ilmenite-type GeO3Zn by an optimally tuned hybrid (PBE-based) -> tuned short-range exact-exchange mixing parameter 25.6 %, ⟨r²⟩ − ⟨r⟩² of the Wannier function used for tuning 0.90 Å²
I-Cu2MoS4 [I-42m, No. 121] by an optimally tuned hybrid (PBE-based) -> tuned short-range exact-exchange mixing parameter 18.9 %, ⟨r²⟩ − ⟨r⟩² of the Wannier function used for tuning 2.45 Å²
Cu2MgSiTe4 [I-42m, No. 121] by an optimally tuned hybrid (PBE-based) -> tuned short-range exact-exchange mixing parameter 34.2 %, ⟨r²⟩ − ⟨r⟩² of the Wannier function used for tuning 3.02 Å²
S2SeZn3 [Cc, No. 9] by an optimally tuned hybrid (PBE-based) -> tuned short-range exact-exchange mixing parameter 34.9 %, ⟨r²⟩ − ⟨r⟩² of the Wannier function used for tuning 2.97 Å²